r2SCAN meta-GGA run on Ti4AlCN2 [P63/mmc] finished: bulk modulus B_0 = 205 GPa
r²SCAN+U+rVV10 run on Mn(SO4)(OH)·2H2O [P21/c] finished: B/G ratio = 1.77, P-wave velocity V_P = 5.71 km/s, transverse acoustic velocity = 3.24 km/s, mean acoustic wave velocity = 3.60 km/s, Debye temperature T_D = 515 K, κ_min = 1.6 W/(m K)